First-principles data

crystal; system; functional; remark; result
heavily Mg-doped InAlP2 (P-4m2) with 3.12% substitution on the In sublattice (3.4×10²⁰ cm⁻³); periodically doped ordered alloy, neutral impurities, r2SCAN cell parameters from before doping, excluding SOC; LAK on r²SCAN geometries; the same calculation in HSE06 missed its lab check; "c-axis optical mass m*_opt (undoped host, rigid bands, same hole concentration) 0.749 m_e; optical effective mass perpendicular to the c axis of the undoped host in the rigid-band approximation at the same hole concentration 0.591 m_e"
I-doped wurtzite CdSe (P6₃mc) with 6.25% of the Se sites replaced by I (1.1×10²¹ cm⁻³); non-SOC calculation, ordered array of charge-neutral dopants, undoped r2SCAN+rVV10 cell parameters; DFT (r2SCAN); the same calculation in HSE06 missed its lab check; "electron optical mass parallel to c for the rigid-band host at equal carrier concentration 0.449 m_e; m*_opt ⊥ c (undoped host, rigid bands, same n) 0.481 m_e"